First-principles data

| crystal | symmetry | system | theory | remark | result | measured |
|---|---|---|---|---|---|---|
| Au1 O2 Y1 | R-3m | - | r2SCAN meta-GGA | - | lattice constant a 3.556 angstrom; unit-cell parameter c 18.08 angstrom | - |
| Ba3 O7 Sr4 | Immm | Ca(Sr) (site 2 of 2), substituted fraction x = 1/8 | HSE06 hybrid DFT | - | lattice constant a 3.742 angstrom; b-axis length 5.305 angstrom; unit-cell parameter c 26.33 angstrom; mean dopant-site bond length (CN = 6) 2.559 angstrom; change in cell volume per atom -1.172 % | - |
| Co1 Ga1 Zr4 | P4/mcc | - | DFT-LDA | - | calculated E_g 0.00 eV | - |
| Nb4 Pd9 Pt3 | Cm | - | optB88-vdW | doubtful: it includes the strain energy of another functional's geometry | ΔH_f -0.52 eV per atom | - |
| Gd1 Rh1 Si1(1 1 0) surface | Pnma | film thickness 7.3 Å | optPBE-vdW | - | calculated E_g 0.00 eV | - |
| tetragonal lanthanum niobate(1 0 1) surface | - | film thickness 9.7 Å | HSE06 hybrid DFT | - | CBM depth below vacuum 0.90 eV | - |
| Ca2PtAu | P21/m | (010) surface, 8.8 Å film | HSE06 hybrid DFT | doubtful | average DOS within approximately ±0.2 eV of the Fermi level 0.353 states/eV per atom | - |
| Ca1 Ge4 Rh4 Y1 | Cmmm | Co(Rh), substituted fraction x = 1/12 | HSE06 hybrid DFT | - | average DOS within approximately ±0.4 eV of the Fermi level 0.305 states/eV per atom | - |
| Ga1 Ru2 W1(1 1 0) surface | P4/mmm | film thickness 4.2 Å | r2SCAN meta-GGA | - | vacuum work function 4.91 eV | - |
| Ge1 Hf1 Pd1 | P31m | Ga(Ge) (next to 6 Hf and 3 Pd), substituted fraction x = 1/9 | PET-OMAD-S (machine-learned potential) | - | ΔE_sub 0.48 eV | - |
| Co4 Si4 Ta1 Ti3 | Pmm2 | - | HSE06 hybrid DFT | - | V/N 12.8 Å³ per atom | - |
| Ba1 Li1 P1(11-20) surface | P63/mmc | film thickness 11.2 Å | WC | doubtful: it includes the strain energy of another functional's geometry | specific surface energy 0.84 J m-2 | - |
| Ag5 Au3(1 0 0) surface | I-4m2 | film thickness 6.1 Å | r2SCAN meta-GGA | - | average DOS within approximately ±0.2 eV of the Fermi level 0.329 states/eV per atom | - |
| Cu1 Pt2 Si2 Sr1 | P-3m1 | As(Si), substituted fraction x = 1/8 | SOGGA | doubtful: it includes the strain energy of another functional's geometry | ΔE_sub 0.60 eV | - |
| ordered Cd0.6Hg0.4Se0.2Te0.8 | R3m | - | PET-OMAD-S (machine-learned potential) | - | lowest zone-centre optic mode frequency (negative when imaginary) 15.98 cm-1 | - |
| manganese monoboride(0 0 1) surface | Cmcm | film thickness 4.4 Å | DFT (PBEsol) | - | calculated E_g 0.00 eV | bulk MnB (Pnma): band gap 0 eV (a metal, no gap) |
| GaGeSb | R-3m | neutral H interstitial, 24-atom cell, from the pure elements | SOGGA | doubtful: it includes the strain energy of another functional's geometry | defect formation energy 0.88 eV | - |
| ordered Ga0.4Al0.6 | R-3m | Zn(Al) (next to 6 Al and 6 Ga), substituted fraction x = 1/21 | r²SCAN+SOC | doubtful: it includes the strain energy of another functional's geometry | ΔE_sub 0.11 eV | - |
| As1 Cd1 Ge1 P1(0 1 0) surface | Cc | film thickness 12.4 Å | HSEsol | - | ionisation energy 5.61 eV | - |
| Cu1 Pt1 W1(1 0 0) surface | P4/nmm | film thickness 4.1 Å | r²SCAN+rVV10 | - | specific surface energy 2.88 J m-2 | - |
| ordered CoNiSi1.5Ge2.5 | Cm | neutral Ge(Si) (site 2 of 3), 36-atom host supercell | HSE06 hybrid DFT | - | average DOS within approximately ±0.4 eV of the Fermi level 0.193 states/eV per atom | - |
| Bi1 Cu2 O4 | C2/c | Se(Bi), substituted fraction x = 1/4 | r2SCAN meta-GGA | - | lattice constant a 8.062 angstrom; b-axis length 9.794 angstrom; unit-cell parameter c 5.704 angstrom; mean dopant-site bond length (CN = 8) 2.435 angstrom; change in cell volume per atom 0.356 % | - |
| cinnabar (mercury sulfide) | - | Cr(Hg), substituted fraction x = 1/12 | LAK | - | M_tot per cell 4 μ_B; maximum site-projected spin moment 3.669 μ_B | - |
| Mo2 Nb1 W5 | I4/mmm | Sc(Nb), substituted fraction x = 1/4 | r2SCAN meta-GGA | - | lattice constant a 6.358 angstrom; unit-cell parameter c 6.358 angstrom; mean dopant-site bond length (CN = 8) 2.779 angstrom; change in cell volume per atom 0.101 % | - |
| CuPt-ordered InP0.5As0.5(11-20) surface | R3m | film thickness 4.2 Å | HSE06@PBE | - | CBM depth below vacuum 3.32 eV | - |
| Cr2 Pd1 Te4 | I41/amd | Ti(Cr), substituted fraction x = 1/8 | PBEsol+DMFT | - | largest long-lived d-shell local moment in the paramagnetic state 3.218 μ_B; largest equal-time local magnetic moment of any d shell 3.460 μ_B | - |
| Ge1 S2 Se4 Sn2 | C2/m | vanadium replacing tin, substituted fraction x = 1/6 | DFT-LDA | doubtful: it includes the strain energy of another functional's geometry | ΔE_sub -0.66 eV | - |
| La6 O2 Sn3(1 0 1) surface | I4/mmm | film thickness 14.3 Å | HSE06 hybrid DFT | doubtful: it includes the strain energy of another functional's geometry | specific surface energy 0.79 J m-2 | - |
| Ni2 Rh1 Sc3(1 1 0) surface | P4/mmm | film thickness 4.4 Å | BEEF-vdW | - | vacuum work function 3.50 eV | - |
| Ba2LaRuO6 | P-1 | As substituting for O (site 3 of 3), 1 in 18 | DFT (PBEsol) | not the ground state | M_tot per cell 8 μ_B; maximum site-projected spin moment 1.483 μ_B | - |
| Ag2 Cd1 S2 Se2 Sn1 | C2 | neutral Sn(i), 32-atom simulation cell, with respect to the elemental phases | r2SCAN meta-GGA | - | defect formation energy 1.44 eV | - |
| CoNi4 | R-3m | (10-11) surface, 4.2 Å film | MEAM (force field) | - | specific surface energy 1.99 J m-2 | - |